ordered GeS₀.₂Te₀.₈ (space group #12) by optPBE-vdW (remark: doubtful: it includes the strain energy of another functional's geometry) => ΔE_f -0.10 eV atom⁻¹
AgGe2As3 (space group Imm2) by HSE06 hybrid DFT => ΔE_f 0.00 eV atom⁻¹
ZnHg₄Se₂Te₃ (space group #160) by HSE06 hybrid DFT (remark: doubtful: it includes the strain energy of another functional's geometry) => ΔE_f -0.34 eV atom⁻¹
SnMg₂O₄ (space group #36) by rSCAN (remark: doubtful: it includes the strain energy of another functional's geometry) => ΔE_f -2.48 eV atom⁻¹
In₄Ag₃ (space group #166) by DFT (PBEsol) => ΔE_f 0.03 eV atom⁻¹
ZnLi₂GeSe₄ (space group #121) by DFT (PBEsol) => ΔE_f -0.73 eV atom⁻¹
La3Au2Sn4 (space group C2/m) by r2SCAN meta-GGA => ΔE_f -0.86 eV atom⁻¹
La₂AsSe (space group #69) by HSE06 hybrid DFT (remark: doubtful: it includes the strain energy of another functional's geometry) => ΔE_f -2.07 eV atom⁻¹
PtRh₅ (space group #189) by r2SCAN+SOC => ΔE_f 0.04 eV atom⁻¹
CoRu₂Nb (space group #25) by optB88-vdW (remark: doubtful: it includes the strain energy of another functional's geometry) => ΔE_f -0.15 eV atom⁻¹
PtPd₂V₃ (space group #123) by HSE06 hybrid DFT => ΔE_f -0.38 eV atom⁻¹
TiCs₂F₂Br₄ (space group #12) by SevenNet-0+D3(BJ) (machine-learned potential) => ΔE_f -2.27 eV atom⁻¹